{"formula": "ZnCdTe2 (11-20) surface", "sg": "No. 156", "case": "d_slab = 9.0 Å", "xc": "PBE+D3(BJ)", "IP [eV]": 5.34}
{"formula": "ZrSrO2", "sg": "No. 160", "xc": "DFT-PBEsol", "remark": "doubtful", "total (electronic + ionic) dielectric constant": 25.3}
{"formula": "Zr4CN3", "sg": "No. 166", "xc": "DFT-PBE", "DOS near EF (about ±0.4 eV) [states/eV per atom]": 0.304}
{"formula": "VTiW2S5Te3", "sg": "No. 8", "xc": "PBE+D3(BJ)", "remark": "doubtful", "DOS near EF (about ±0.4 eV) [states/eV per atom]": 0.518}
{"formula": "zinc-blende NbN (110) surface", "case": "d_slab = 11.8 Å", "xc": "DFT (LDA)", "DOS near EF (about ±0.2 eV) [states/eV per atom]": 0.546}
{"formula": "Sn2HfS5Se", "sg": "No. 156", "case": "neutral Hf on the Sn site (Hf_Sn) (next to 6 S), 36-atom supercell, referenced to the pure elements", "xc": "r²SCAN+rVV10", "defect formation enthalpy ΔHf [eV]": -3.27}
{"formula": "W3GeSi5", "sg": "No. 44", "case": "substitutional Ga impurity at the Si site (Ga_Si) (next to 5 Si and 5 W), sublattice concentration 1/15", "xc": "MACE-MPA-0 (machine-learned potential)", "substitution energy [eV]": 0.86}
{"formula": "Co (111) surface", "sg": "No. 225", "case": "d_slab = 10.2 Å", "experiment": "Co (fcc, Fm-3m): work function 5 eV", "xc": "DFT-PBE", "vacuum work function [eV]": 5.00}